Computed values

PBEsol (partly with r2SCAN force constants) + T-matrix and Boltzmann transport gives In on C's site in 3C-SiC (space group F-43m) (charge +1, 2 unpaired electrons, no free-carrier scattering, 1e20 defects/cm³) (remark: the same calculation in r2SCAN missed its lab check on dopants that give free carriers; the defect's scattering is probably a little low; leaves out scattering by the defect's spin or reorientation; may not be converged in the phonon mesh; rough, as its electronic state depends on the k-points) a lattice thermal conductivity κ_L at 200 K of 160 W/mK, a lattice thermal conductivity κ_L at 400 K of 111 W/mK and a lattice thermal conductivity κ_L at 600 K of 86.2 W/mK.
TASK predicts that nitrogen on the oxygen site near the Al2O3/Al0.25Ga0.75N(0001) interface (a-Al2O3/Al0.25Ga0.75N(000-1) N-face, interface 2, 4.5 Å into the a-Al2O3, site bonded to 3 Al) (remark: one site in one model; the same calculation in HSE06 missed its lab check) has an effective correlation energy U for defect charge q = 0 of 0.49 eV.
PBEsol ΔSCF on r2SCAN geometries gives S on O's site next to Sn on Hf's site in monoclinic HfO2 (space group P21/c) (charge 0, on the O site with 3 Hf at 2.04 to 2.14 Å, atom: Hf with 6 O at 2.04 to 2.28 Å and 1 S at 2.52 Å, 2.5 Å from the defect) (remark: such values missed their lab check, which had only other elements; the frozen core may make Hf's shifts 10 to 20% too large) a Hf 4f core-electron binding energy shift (ΔCEBE) relative to the pristine lattice of -0.19 eV.
RPBE ΔSCF on r2SCAN+rVV10 geometries gives a Cl atom (bonded to 3 Ta of the surface; one of 2 alike) of the adsorbed product of the step WCl4* → WCl3* + Cl* (earlier: WCl5 dissociates at its bond to Cl) on adsorbate-free Ta(110) (adsorbate coverage of 0.81 per nm²) (remark: not checked against measurements; the product may have lower forms) a ΔBE(Cl 2p3/2) vs. Cl bonded to H in HCl(g) (adsorbate-free surface work function Φ added) of -3.01 eV.
HSE06 predicts that the La_{Al}–V_{O} complex in corundum (aluminum(III) oxide) (N↑ − N↓ equivalent to 1 μB at q = +1 and 0 μB at q = 0) (remark: such values missed their lab check) has a FWHM at 0 K of the luminescence from electron capture by a centre of charge +1 of 0.69 eV and a luminescence band width at 0 K for capture of a hole by the defect with charge 0 of 0.71 eV.
PBEsol on HSE06 geometries predicts that Ca on Ga's site next to Fe on Ga's site in wurtzite GaN (space group P63mc) (charge 0, spin 2, about Cs symmetry, nucleus: Fe with 4 N at 1.82 to 1.95 Å, part of the defect and with the most spin) (remark: transition-metal guests' couplings missed their lab check; the orbital term is left out, and may be large) has a ⁵⁷Fe isotropic HFC constant of -10.8 MHz and an axial component T of the ⁵⁷Fe hyperfine tensor (A∥ = a_iso + 2T) of -1.87 MHz.
r2SCAN+rVV10 predicts that the band of the antisymmetric deformation of CH3 bonded to N (mixed with the antisymmetric deformation of CH3 bonded to C; scissor of CH2 bonded to C and N; 5 modes per cell) at the reacting site before the step O-H* + (O)2Hf(NEtMe)2* → (O)3Hf(NEtMe)* + HNEtMe (earlier: Hf(NEtMe)4 binds at O-H and loses NEtMe as HNEtMe, then the grafted group loses NEtMe as HNEtMe to another O-H) on a-SiO2 terminated by OH at an areal density of 4.1 nm⁻² (A_cell = 1.5 nm²) (remark: one small patch, and a learned potential made the glass) has a fraction of the band's vibrational character from the assigned motion of 61 %.
r2SCAN+rVV10 gives HfO2:Be (Pca2₁, 3.12% cation-site substitution, 1.56% of O sites vacant for charge balance) (ε = -2% (biaxial), (111) film, Hf31BeO63 SQS supercell, uniform P reversal, oxygen moving across the cation planes via a Pbcm structure) (remark: this method missed its lab check; real films switch at far lower fields) an E_c,int from the path's maximum slope, forward direction of 23.0 MV/cm and a backward-switching intrinsic E_c, from the steepest gradient of the energy–polarization path of 17.1 MV/cm.
r2SCAN molecular dynamics predicts that the recoil ejection of SiF(NH2) from the surface of β-phase Si3N4(0001) carrying 6.0 NH2 and 6.0 NH per nm², subsequently modified by 0.7 added HF per nm² (13.35 eV recoil of SiF(NH2) as a whole along the outward surface normal, 2 Si-N bonds to the surface, Si 1.57 Å below the highest atom, 1.50 nm² cell, 0 K, single trajectory, departing fragment = kicked atoms plus any ligands still attached, minus any atoms that broke away) (remark: may be off, as the trajectory didn't conserve energy well) has a height gained by the departing fragment at t = 8.34 fs of 0.51 Å, a height gained by the departing fragment at t = 17.97 fs of 1.02 Å, a height gained by the departing fragment at t = 30.47 fs of 1.53 Å, a height gained by the departing fragment at t = 49.58 fs of 2.02 Å, a height gained by the departing fragment at t = 79.58 fs of 2.50 Å and a height gained by the departing fragment at t = 126.02 fs of 3.01 Å.
r2SCAN on r2SCAN+rVV10 geometries predicts that a C atom (bonded to 3 H and C; one of 4 alike) of intact adsorbed Hf(NEtMe)4 on adsorbate-free Al(111) (adsorbate coverage of 0.69 per nm²) (remark: the hole is probably overscreened in this small cell; a charge-transfer final state, so the main line may lie higher) has a C Bader charge (core-hole state, incl. hole charge) of -1.10 e and a Bader electrons gained by the adsorbate upon core-hole creation (overestimates the charge transfer) of 0.50.
ωB97X-D3(BJ) gives the abstraction reaction Nb(CH3)3Cl2 + CH3 → Nb(CH3)3Cl + CH3Cl in the gas phase an entropy of activation at 298 K with respect to the free reactants (doublet channel, 1 bar standard state) of -126.0 J/(mol K) and a change in zero-point energy on going from the free reactants to the doublet transition state of 11.2 kJ mol⁻¹.
CCSD(T)//ωB97X-D3(BJ) gives the protolytic elimination of HBr from TaBr4Cl + HCl to form TaBr3Cl2 in the gas phase (remark: the same calculation in ωB97M-V missed its lab check on activation energies; its basis overbinds saddles with such heavy atoms, so the barrier is probably too low) an activation enthalpy at 298 K relative to the separated reactants on the singlet surface of 13.8 kJ mol⁻¹.
HISS predicts that Si on Ga's site with added H near the interface of Al2O3 on GaN(0001) (0.9 Å into the GaN from interface 1, the Ga face, (0001), of GaN against Al2O3) (remark: one site in one model; not checked against measurements) has a H removal energy referenced to the free atom at E_F = E_v + E_g of GaN (positive if bound) of 2.36 eV.
r2SCAN on r2SCAN+rVV10 geometries predicts that an F atom (bonded to Mo, and to 2 La of the surface) of intact adsorbed MoF6 on hydroxylated h-La2O3(0001) with 10.0 OH nm⁻² (adsorbate coverage of 0.83 per nm²) (remark: one of several forms of this termination; the surface is metastable, as it has a lower form; a bond of the surface opens) has an initial-state Bader charge of F (no core hole) of -0.72 e.
PBE0-D3(BJ) on r2SCAN+rVV10 geometries predicts that the reaction Zn-O + H2 → Zn-H + H-O of one molecule with one Zn-O bond in InGaZnO4 with an amorphous structure (Zn–O scission at a site chosen as representative, 1.99 Å bond, target Zn bound to 4 O, leaving-group O shared by 3 Zn and 1 In at 107°, 108° and 126° to the cleaved bond) (remark: a learned potential made the glass) has a calculated Γ-point band gap of the cell before the molecule is introduced of 3.24 eV and a calculated zone-center band gap of the supercell with the intact molecule next to the reaction site of 3.31 eV.
LC-ωPBE-D3(BJ)/SMD//B3LYP-D4 predicts that Si-O bond scission in SiF3-OZr(OH)3 (Zr silicate cluster model) by aqueous F⁻ (extra explicit waters: 3, etchant: 1 M, mechanism: associative) (remark: this method missed its lab check; includes the metal's uptake of water; the metal may hold too few waters; forms with a further bridge, which can be much lower, were left out) has a Gibbs free energy of the third intermediate (adduct) relative to the separated reactants at 25 °C of -53.4 kJ mol⁻¹, a ΔG‡ of TS4 (Si–O bond scission) measured from the separated reactants at 25 °C of -9.1 kJ mol⁻¹ and a Gibbs free energy of the product complex relative to the separated reactants at 25 °C of -28.9 kJ mol⁻¹.
r2SCAN gives N on O's site with added H near the interface of amorphous Al2O3 on amorphous InGaZnO4 (2.7 Å into the amorphous InGaZnO4 from interface 2) (remark: one site in one model; the passivant doesn't stay bonded at the defect; this method missed its lab check) a r(O-H) at charge +6 of 0.972 Å, an O-H stretch harmonic vibrational frequency in the +6 charge state of 3656 cm-1, an anharmonic ν̃(O–H) stretch, charge state +6 of 3479 cm-1, a harmonic vibrational frequency of the O-D stretch, charge +6 of 2662 cm-1 and an anharmonic fundamental O–²H stretch wavenumber, charge state +6 of 2567 cm-1.
r2SCAN+rVV10 predicts that a Co atom (in C12H10Co2O6; bonded to 6 C and Co) of reacted dicobalt hexacarbonyl tert-butylacetylene (rearranged) on p(2×1)-O/Mo(110) (0.5 ML, threefold hollow) (adsorbate coverage of 0.55 per nm²) (remark: other products may be lower) has a shortest Co-C bond distance of 1.76 Å, a d_max(Co–C) of 2.19 Å, a length of the Co–Co bond of 2.55 Å and a z coordinate relative to the highest non-hydrogen atom of the slab without adsorbate of 2.9 Å.
r2SCAN+rVV10 gives the band of the Ge-B stretch of BH2 bonded to Ge and Si (mixed with the Si-B stretch of BH2 bonded to Ge and Si; one mode per cell) at the reacting site after the step B2H6(g) → BH3* + BH3(g) (at the two atoms of one dimer (bare Si and bare Ge)) on Si(001)-(2×1) surface terminated with hydrogen except at the reaction site (A_cell = 2.4 nm²) (remark: not checked against measurements; the product may have lower forms) an IR intensity per cell with the field normal to the surface of 0.3 km/mol.
G0W0@ωB97X-D3(BJ)//ωB97X-D3(BJ) gives gaseous NbF5 (name: niobium pentafluoride) (remark: not checked against measurements) an electron binding energy of occupied level 1, numbered downward from the highest with degenerate levels taken together of 15.3 eV, an electron binding energy of occupied level 2, numbered downward from the highest with degenerate levels taken together of 15.5 eV, an electron binding energy of occupied level 3, numbered downward from the highest with degenerate levels taken together of 16.3 eV, an electron binding energy of occupied level 4, numbered downward from the highest with degenerate levels taken together of 17.1 eV, an electron binding energy of occupied level 5, numbered downward from the highest with degenerate levels taken together of 17.9 eV and an electron binding energy of occupied level 6, numbered downward from the highest with degenerate levels taken together of 18.3 eV.
rev-vdW-DF2 gives the band of the S-H stretch of weakly hydrogen-bonded SH2 bonded to Zn (the lower in wavenumber of 2 such; one mode per cell) at the reacting site before the step S-H* + HfCl4 → S-HfCl3* + HCl on (110) face of zinc-blende ZnS covered with one H2S per outermost zinc atom, with one in three molecules dissociated into SH and H (A_cell = 1.2 nm²) an average length of the bonds undergoing the stretching vibration of 1.385 Å.
DLPNO-CCSD(T)/CBS//B3LYP-D4 plus ωB97M-V/SMD solvation predicts that the aqueous cleavage of the Si-O bond of Si(OH)2F-OSi(OH)3 (a cluster model of SiO2) by acid hydrolysis with H3O⁺ (1 further explicit water, etchant at 1 mol/L, associative path) (remark: this method missed its lab check; no saddle was found, so a constrained structure stands in for it; in ωB97M-V/SMD it lies below a neighboring minimum, so is no barrier from that side; with so few waters the separated reactants lie too high, so the etchant seems too reactive) has a ΔG‡ of TS4 (Si–O bond scission) measured from the separated reactants at 25 °C of 91.5 kJ mol⁻¹.
LAK on r2SCAN geometries gives an O atom (bonded to 2 Ga and 2 Zn; 2.60 Å from the defect) at an O vacancy with one H 3.9 Å away (charge +1; as H on metal; the missing O was bonded to 3 Ga; the metals nearest to the vacant site are Ga at 1.8 Å, Ga at 2.1 Å, Ga at 2.4 Å, Ga at 2.9 Å and Ga at 3.2 Å) in amorphous Ga-Zn oxide (Ga:Zn = 5:1) (remark: such values missed their lab check; a learned potential made the glass) an oxygen-17 quadrupolar coupling C_Q of -3.22 MHz.
r2SCAN on HSE06 geometries gives B on Ge's site next to S on Ge's site in diamond-cubic Ge (space group Fd-3m) (at the measured lattice, charge 0, spin 1/2, about Cs symmetry, nucleus: Ge with 4 Ge at 2.44 to 2.45 Å, 3.95 Å from the atom with the most spin) an atomic spin population (Voronoi partitioning) of 0.038 electrons.
PBEsol on r2SCAN geometries gives Cd diffusion by exchange with a vacancy in rhodium aluminide (space group Pm-3m) (Al-substitutional, in a pair with V_Al, rich limits at Δμ_i = 0 or zero vacancy formation energy, whichever is reached first, without other compounds) (remark: the same calculation in r2SCAN missed its lab check; diffusion in real samples may be far faster) an activation energy of diffusion with equilibrium vacancies, Rh-rich of 2.30 eV and an activation energy of diffusion with equilibrium vacancies, Al-rich of 4.23 eV.
HSE06 on r2SCAN geometries gives a Zn atom (bonded to 4 O; 2.69 Å from the defect) at an O vacancy with two H 4.3 Å away (charge 0; as two H on metals; the missing O was bonded to 4 In; the metals nearest to the vacant site are In at 2.2 Å, In at 2.7 Å, In at 2.7 Å, In at 2.9 Å and Zn at 3.0 Å) in a-In-Zn-O (cation ratio In:Zn = 1:2) (remark: such values missed their lab check; a learned potential made the glass; includes a lasting rearrangement of the glass) a ⁶⁷Zn quadrupole coupling constant (C_Q) of -29.7 MHz.
HSE06 predicts that the point defect Rh_{Sn} in cassiterite (tin(IV) oxide) (charge 0, spin 1/2, about D2h symmetry, nucleus: Sn with 6 O at 2.05 to 2.10 Å, 3.7 Å from the atom with the most spin, mean of 4 alike) (remark: the isotropic part lacks core polarization) has an a_iso(¹¹⁹Sn) of 31.6 MHz and a ¹¹⁹Sn dipolar hyperfine coupling T (A∥ = a_iso + 2T) of 0.91 MHz.
r2SCAN gives an O atom (bonded to 2 In and 2 Zn; 3.36 Å from the defect) at an O vacancy holding one H (charge +1; as H on metal; the missing O was bonded to 1 Ga and 2 Zn; nearest metals Ga at 1.8 Å, Zn at 1.9 Å, Zn at 2.1 Å, Zn at 2.9 Å and Ga at 3.3 Å) in amorphous 2:1:3 indium-gallium-zinc oxide (remark: such values missed their lab check; a learned potential made the glass) an oxygen-17 quadrupolar coupling C_Q of 1.95 MHz and an EFG asymmetry parameter η of 0.56.
r2SCAN+rVV10 predicts that an isolated Mo adatom on strained Pt(111) (in-plane ε_xx = ε_yy = −3%) (remark: functionals disagree on its spin) has a shortest interatomic distance to Pt at the equilibrium adsorption site (lowest in energy) of 2.50 Å, a z_ad − z_top(clean) at the lowest-energy site of 2.02 Å, an atoms-in-molecules (AIM) charge at the lowest-energy site of 0.92 e, an absolute Hirshfeld spin moment of the adatom at its most stable site of 2.74 Bohr magnetons and an energy in the hcp hollow less that in the fcc hollow of 0.033 eV.
ωB97M-V/SMD//B3LYP-D4 gives the reaction of HF2⁻(aq) with the low-k SiOCH model cluster Si(OH)3-CH3 that cleaves the Si–C bond (extra explicit waters: 6, etchant: 1 M, mechanism: associative) (remark: this method missed its lab check) a free energy of the pre-reaction complex with respect to the isolated reactants at 25 °C of 12.7 kJ mol⁻¹, a G(TS1) − G(separated reactants) for Si–F formation at 25 °C of 70.2 kJ mol⁻¹, a free energy ΔG of the reaction intermediate referenced to infinitely separated reactants (adduct, 25 °C) of 45.2 kJ mol⁻¹, a Gibbs free energy of TS2 (Si–C bond cleavage with H transfer) relative to the separated reactants at 25 °C of 149.1 kJ mol⁻¹ and a Gibbs free energy of the product complex relative to the separated reactants at 25 °C of -90.4 kJ mol⁻¹.
HSE06 ΔSCF on r2SCAN+rVV10 geometries gives a surface O atom (bonded to Al, and to In of the adsorbate; accepting an H bond from N, accepting an H bond from O; level with the adsorbate-free surface's top heavy atom) beside the adsorbed product of the step O-H* + InMe3 → O-InMe2* + CH4 on AlN(10-10) slab with each top Al terminated by a single OH and each top N by a single H (adsorbate coverage of 1.08 per nm²) (remark: its lab check passed, but had no case like this; the surface is metastable, as it has a lower form; the product may have lower forms) an O 1s binding energy (referenced to the vacuum level of the adsorbate-free surface, calibrated to one measured line) of 534.03 eV.
transition-state theory on rev-vdW-DF2//r2SCAN+rVV10 gives the reaction H2O(g) → OH* + H* (dissociative adsorption; OH goes to the Ga atom and H to the Sb atom) at two bonded surface atoms (bare Ga and bare Sb) on bare GaSb(110) surface (lateral cell area of 1.58 nm²) (remark: r2SCAN+rVV10 missed its lab check on barriers) a log₁₀ of the rate of crossing the barrier from the gas, per free site, in s⁻¹, at p = 1 Torr and T = 400 °C of -2.2, a log₁₀ of the rate of crossing the barrier from the gas, per free site, in s⁻¹, at p = 1 Torr and T = 550 °C of -1.3, a log₁₀ of the rate of crossing the barrier from the gas, per free site, in s⁻¹, at p = 1 Torr and T = 700 °C of -0.6, a log10 of the surface reaction rate constant in s⁻¹, starting from the adsorbed state, at 400 °C of 3.6, a log10 of the surface reaction rate constant in s⁻¹, starting from the adsorbed state, at 550 °C of 5.3 and a log10 of the surface reaction rate constant in s⁻¹, starting from the adsorbed state, at 700 °C of 6.5.